DFT results

At the SOGGA level, a neutral Zn antisite on the Ti site (site 2 of 4) in Ti₉ZnIn₂ (space group P4/mmm) (24-atom supercell) shows a density of states within about 0.4 eV of the Fermi energy of 1.283 states/eV per atom.

At the r2SCAN+SOC level, a neutral Mo vacancy defect (site 1 of 2) in Ta₅Mo₃ (space group P4/mmm) (32-atom supercell) shows a density of states within about 0.4 eV of the Fermi energy of 0.843 states/eV per atom.

At the PBEsol level, a substitutional Si impurity at the Ga site in Ti₅Ga₂C₃ (space group R3̄m) (substituted fraction x = 1/8) shows a density of states within about 0.4 eV of the Fermi energy of 0.322 states/eV per atom.

At the PBEsol level, a neutral Fe vacancy defect in ZrTi₃Fe₄ (space group P4/mmm) (32-atom supercell) shows a density of states within about 0.4 eV of the Fermi energy of 0.509 states/eV per atom.

According to PBEsol, a neutral Ir vacancy defect (4-fold site) in Sr₂Ir₃AgGa₄ (space group P4̄m2) (30-atom supercell) has a density of states within about 0.4 eV of the Fermi energy of 0.514 states/eV per atom.

At the r2SCAN+D3(BJ)-ATM level, a substitutional Ca impurity at the Mg site (next to 2 Ag, 8 Mg and 2 Y) in Mg₄YAg (space group Pmma) (substituted fraction x = 1/16) shows a density of states within about 0.4 eV of the Fermi energy of 0.489 states/eV per atom.

At the PBEsol level, Ta substituting for Ti in Ti2FePt (space group P4/mmm) (1 in 16) shows a density of states within about 0.4 eV of the Fermi energy of 0.902 states/eV per atom.

According to LDA, a neutral Sn vacancy defect (next to 2 S and 4 Se) in Sn₄S₃Se₃Te₂ (space group Pm) (24-atom supercell) has a density of states within about 0.4 eV of the Fermi energy of 0.256 states/eV per atom.

According to HSE06, Mn₃FeNi₁₂ (space group Cmmm) has a density of states within about 0.4 eV of the Fermi energy of 0.222 states/eV per atom, a spin polarisation near the Fermi level of -10.59 % and a highest spin magnetic moment among all atomic sites of 3.892 μ_B.

According to r2SCAN+SOC, a substitutional Bi impurity at the Te site (4-fold site) in MoSn₃S₄Te₄ (space group Cm) (substituted fraction x = 1/8) (remark: doubtful: the cells may differ in a second way, such as a distortion that only some of them made, so their differences needn't come from the stated change) has a density of states within about 0.4 eV of the Fermi energy of 0.416 states/eV per atom.

According to HSE06, a substitutional Sr impurity at the Ca site in CaMgNiGe₂ (space group I4̄m2) (substituted fraction x = 1/5) has a density of states within about 0.4 eV of the Fermi energy of 0.348 states/eV per atom.

According to r2SCAN+rVV10, a neutral C vacancy (site 2 of 3) in NbSi4C5 (space group I-4m2) (50-atom cell) (remark: doubtful: the cells may differ in a second way, such as a distortion that only some of them made, so their differences needn't come from the stated change) has a density of states within about 0.4 eV of the Fermi energy of 0.274 states/eV per atom.

According to HSE06, a substitutional Sr impurity at the Ca site (next to 12 Au and 2 Ca) in Ca₂Au₃Bi (space group P6/mmm) (substituted fraction x = 1/12) (remark: doubtful) has a density of states within about 0.4 eV of the Fermi energy of 0.288 states/eV per atom.

At the r2SCAN+D3(BJ) level, a substitutional Hf impurity at the Y site (site 3 of 4) in Y₄CuSn₈ (space group Pmm2) (substituted fraction x = 1/8) shows a density of states within about 0.4 eV of the Fermi energy of 0.327 states/eV per atom.

At the PBEsol level, C14 CeOs₂ shows a density of states within about 0.4 eV of the Fermi energy of 1.660 states/eV per atom.

At the LAK level, the neutral Ca self-interstitial in CaLaAl₂Si₂ (space group P3̄m1) (24-atom supercell) shows a density of states within about 0.4 eV of the Fermi energy of 0.348 states/eV per atom.

At the rVV10 level, a neutral Ta-on-Hf antisite in HfTaSe3Te (space group P3m1) (24-atom cell) shows a density of states within about 0.4 eV of the Fermi energy of 0.470 states/eV per atom.

According to BEEF-vdW, a neutral Ga vacancy defect (10-fold site) in MnFe₆Ga₆ (space group Immm) (26-atom supercell) has a density of states within about 0.4 eV of the Fermi energy of 0.573 states/eV per atom, a spin polarisation near the Fermi level of -23.47 %, a total spin magnetic moment of the cell of 29.52 μ_B and a highest spin magnetic moment among all atomic sites of 3.675 μ_B.

According to r²SCAN, a substitutional Zr impurity at the Hf site (site 4 of 5) in MgHf₁₂In₃ (space group P4/mmm) (8.33% Zr substitution) has a density of states within about 0.4 eV of the Fermi energy of 0.816 states/eV per atom.

At the r2SCAN-L level, a neutral Cu interstitial in W2TiMoTe8 (space group Pmm2) (24-atom cell) shows a density of states within about 0.4 eV of the Fermi energy of 0.311 states/eV per atom.

According to r²SCAN, PdTeSe (space group P21/m) has a density of states within about 0.4 eV of the Fermi energy of 0.434 states/eV per atom.

According to HSEsol, a neutral Sc antisite on the Pt site in ScHfPt (space group Pnma) (24-atom supercell) has a density of states within about 0.4 eV of the Fermi energy of 0.568 states/eV per atom.

According to vdW-DF-C09, VMn₃Te₈ (space group R3̄m) has a density of states within about 0.4 eV of the Fermi energy of 0.540 states/eV per atom, a spin polarisation near the Fermi level of 37.22 % and a highest spin magnetic moment among all atomic sites of 3.221 μ_B.

According to r²SCAN, a neutral Co vacancy defect (site 1 of 2) in TiNbCo₆ (space group P6̄m2) (24-atom supercell) (remark: doubtful: the average over energy may be far from the value at the Fermi level itself, and can even change the other way) has a density of states within about 0.4 eV of the Fermi energy of 0.969 states/eV per atom.

According to r²SCAN, Ni substituting for Fe (next to 4 Al and 8 Fe) in Fe6GaAl (space group P4/mmm) (8.33% Ni) has a density of states within about 0.4 eV of the Fermi energy of 0.469 states/eV per atom, a spin polarisation near the Fermi level of -42.81 %, a total spin magnetic moment of the cell of 27.07 μ_B and a highest spin magnetic moment among all atomic sites of 2.636 μ_B.

According to OFR2, TiMoMn₄ (space group F4̄3m) has a density of states within about 0.4 eV of the Fermi energy of 1.403 states/eV per atom.

According to vdW-DF2, HfVMn₄ (space group F4̄3m) has a density of states within about 0.4 eV of the Fermi energy of 1.444 states/eV per atom, a spin polarisation near the Fermi level of 5.63 % and a highest spin magnetic moment among all atomic sites of 0.501 μ_B.

At the r²SCAN level, a substitutional Ag impurity at the Cu site (site 1 of 2) in Cu₃AsS₃Se (space group Cm) (substituted fraction x = 1/12) shows a density of states within about 0.4 eV of the Fermi energy of 0.215 states/eV per atom.

At the r2SCAN+SOC level, In substituting for Sn in CaCuSn (space group Pnma) (1 in 8) shows a density of states within about 0.4 eV of the Fermi energy of 0.404 states/eV per atom.

At the optPBE-vdW level, a neutral Yb antisite on the Hg site in YbHg (space group Pm3̄m) (32-atom supercell) (remark: doubtful) shows a density of states within about 0.4 eV of the Fermi energy of 0.553 states/eV per atom.

At the HSE12s level, Nb substituting for Cu in L12 PdCu3 (space group Pm-3m) (1 in 24) shows a density of states within about 0.4 eV of the Fermi energy of 0.207 states/eV per atom.

According to r2SCAN+D3(BJ), Pt₄SSe₅Te₂ (space group P3m1) has a density of states within about 0.4 eV of the Fermi energy of 0.289 states/eV per atom.